Calculated properties

Calculations on an O atom (of a hydroxyl; neighbours Zn at 2.05 Å (which has 5 O), Zn at 2.08 Å (5 O), In at 2.34 Å (5 O); H at 0.973 Å; 0.97 Å from the defect) at interstitial H (charge +1; as a hydroxyl; nearest metals Zn at 2.5 Å, Zn at 2.6 Å, In at 2.7 Å, Zn at 2.9 Å and Zn at 3.0 Å) in amorphous InGaZnO4 (cooled at 3 K/ps) with r²SCAN (remark: not checked against measurements; a learned potential made the glass; without the cell's charged background, about 0.2 eV higher per unit of positive charge; with the core hole its sign may differ) yield an initial-state O 1s binding-energy shift (relative to its element's mean in the defect-free film) of 0.85 eV and an initial-state O 1s binding-energy shift (relative to the same atom without the defect) of 1.05 eV.